Simulation summary

At the ωB97M-V//ωB97X-D3(BJ) level, the gas-phase dissociation InMe2(NCO)⁺ → InMe(NCO) + CH3⁺ (remark: not checked against measurements) shows a dissociation energy at 0 K of 3.45 eV.